DFT-r2SCAN gives Gd_C in 3C-silicon carbide (F-43m) (q = +3, with off-site relaxation of the gadolinium atom) an off-centre shift of gadolinium relative to the lattice site of 0.98 Å.

DFT-r2SCAN predicts that Gd_Mg in magnesium oxide (Fm-3m) (charge state +1) has an off-centre shift of gadolinium relative to the lattice site of 0.00 Å.